r²SCAN+rVV10 with HSE06 band edges run on Al(001) on ZrO2(100) (polar orthorhombic hafnia structure) finished: electron Schottky barrier = 1.03 eV [experimental value: Al on ZrO2: Schottky barrier for electrons = 1.6 eV (film, internal photoemission)]
r²SCAN run on Ru2Si–Si(111) interface, with Sc segregation finished: interfacial energy γ = -0.45 J m-2
r²SCAN+rVV10 run on I-42d CuAlSe2(110) on Cmc21 ZrGeTe4(010) finished: work of separation = 0.31 J m-2, d_min (film–substrate) = 2.77 angstrom, interface dipole potential = 0.65 eV
r²SCAN+rVV10 run on TiW(100) [bcc (100)]/CaTe(100) interface (remark: this method failed a lab check: work of separation) finished: work of separation = 1.34 J m-2
r²SCAN+rVV10 with HSE06 band edges run on hexagonal Si3N4(0001) grown on PbI2(0001) [4H polytype] finished: valence band offset of Si3N4 with respect to PbI2 = 1.12 eV
r²SCAN+rVV10 run on Co(0001) bonded to PtCoO2(01−12) finished: work of separation = 2.73 J m-2, metal–substrate work of adhesion Wa (not exceeding 2σ_metal) = 2.73 J m-2, wetting angle θ = 86 deg, interface spacing = 1.78 angstrom
r²SCAN run on Pt in place of Sc at the interface of ScSi(010) on Si(001), 1.69×10¹⁴ per cm² (remark: another sort of site lies lower; the Fermi level reaches a band edge; an idealized interface; this method failed its lab check) finished: n-type SBH modulation by the interfacial dopant, relative to the undoped contact = 0.11 eV
r²SCAN+rVV10 with HSE06 band edges run on P-6m2 MoC(10-10) on Pnma LaScO3(001) (remark: this method failed a lab check: a barrier's change between two metals on one substrate) finished: electron Schottky barrier = 2.46 eV, hole Schottky barrier = 3.38 eV